DFT results

- Ca3ZrPd4(110) surface (P4/mmm, no. 123), thickness t = 4.8 Å: HSE06 (remark: doubtful: it includes the strain energy of another functional's geometry) surface energy per unit area 0.79 J/m²
- Sc2GeO2 (I4/mmm, no. 139): HSE06 computed bandgap energy 0.00 eV
- HfTa3V4C8 (Pm, no. 6), substitutional W impurity at the vanadium site (site 2 of 4), 1 out of 8: r²SCAN a-axis length 5.357 Å, unit cell dimension b 3.084 Å, c-axis lattice parameter 10.15 Å, mean distance between the dopant and its 6 nearest neighbours 2.167 Å, relative variation of the volume per atom 0.865 %
- MnS5F (P1, no. 1), atomically thin sheet, 1-layer slab: rVV10 (remark: doubtful) work function Φ 5.59 eV
- CuRhSnSe4 (Imma), Cd substituting for Rh, 1 in 4: TPSSh (remark: doubtful) net spin magnetic moment per cell 0.478 μ_B, highest spin magnetic moment among all atomic sites 0.042 μ_B
- GeTiTe3 (R-3, no. 148): rMS-RPBEl (remark: doubtful) spin polarization near the Fermi level 67.15 %
- Sn2NiF6 (P-3), (10-10) surface, 20.3 Å film: SevenNet-0 (machine-learned potential) surface energy per unit area 0.14 J/m²
- ordered Mg0.5Zn0.5Se(010) surface (Pmc2_1, no. 26), thickness t = 14.2 Å: PBEsol+D3 conduction band minimum below the vacuum level 3.85 eV
- Y2HfN3 (I4/mmm, no. 139), substitutional Bi impurity at the Y site, 1 out of 10: PBEsol density of states within about 0.4 eV of the Fermi energy 0.181 states/eV per atom
- RbLiSiF6 (P312, no. 149): HSE06 a-axis length 5.079 Å, c-axis lattice parameter 6.015 Å
- rhombohedral graphite (carbon) (R-3m, no. 166), Ge substitutional, 1 out of 64: vdW-DF3-opt1 substitutional energy 5.67 eV
- Sr2ZrO4 (Pbam, no. 55): HSE06 a-axis length 6.036 Å, unit cell dimension b 10.26 Å, c-axis lattice parameter 3.370 Å, crystallographic density Dx 5.257 g cm⁻³, mean nearest-neighbour distance 2.214 Å, closest atom–atom distance 2.062 Å